## Pd3(AsO4)2 [P-1]
r2SCAN results
electrons per atom (filled shells, Pd 4d): 8.5
band centre from the valence band top (filled shells, Pd 4d): -1.80 eV
electrons per atom (filled shells, As 4s): 0.6
band centre from the valence band top (filled shells, As 4s): -10.21 eV
electrons per atom (filled shells, As 4p): 1.2
band centre from the valence band top (filled shells, As 4p): -6.32 eV

## gordonite (MgAl2(PO4)2(OH)2·8H2O)
r2SCAN results
electrons per atom (filled shells, O 2p): 5.1
band centre from the valence band top (filled shells, O 2p): -3.23 eV

## orthorhombic SrLaAu4 [Immm]
r2SCAN results
electrons per atom (filled shells, La 5d): 2.2
band centre from the Fermi level (filled shells, La 5d): -2.87 eV
electrons per atom (filled shells, La 4f): 0.2
band centre from the Fermi level (filled shells, La 4f): -2.45 eV
electrons per atom (filled shells, Au 5d): 9.7
band centre from the Fermi level (filled shells, Au 5d): -4.62 eV

## tetragonal Cu2Te2O5Br2 [P-4]
r²SCAN+U results
electrons per atom (filled shells, Cu 3d): 9.3
band centre from the valence band top (filled shells, Cu 3d): -3.63 eV
electrons per atom (filled shells, Te 5s): 1.4
band centre from the valence band top (filled shells, Te 5s): -8.77 eV
electrons per atom (filled shells, Te 5p): 1.9
band centre from the valence band top (filled shells, Te 5p): -4.82 eV

## orthorhombic YRuIn4 [Pmma]
r2SCAN results
electrons per atom (filled shells, In 5p): 2.1
band centre from the Fermi level (filled shells, In 5p): -3.19 eV

## rhombohedral BaCu2Ag [R-3m]
r2SCAN results
electrons per atom (filled shells, Ba 5p): 6.0
band centre from the Fermi level (filled shells, Ba 5p): -14.09 eV
electrons per atom (filled shells, Cu 3d): 9.8
band centre from the Fermi level (filled shells, Cu 3d): -2.70 eV
electrons per atom (filled shells, Ag 4d): 9.9
band centre from the Fermi level (filled shells, Ag 4d): -5.09 eV

## rhombohedral AgTaF6 [R-3]
r2SCAN results
electrons per atom (filled shells, Ag 4d): 10
band centre from the valence band top (filled shells, Ag 4d): -0.50 eV
electrons per atom (filled shells, Ta 5d): 2.0
band centre from the valence band top (filled shells, Ta 5d): -5.77 eV
electrons per atom (filled shells, F 2p): 5.5
band centre from the valence band top (filled shells, F 2p): -4.35 eV

## double perovskite Ba2YReO6
r2SCAN results
electrons per atom (filled shells, O 2p): 5.0
band centre from the Fermi level (filled shells, O 2p): -4.40 eV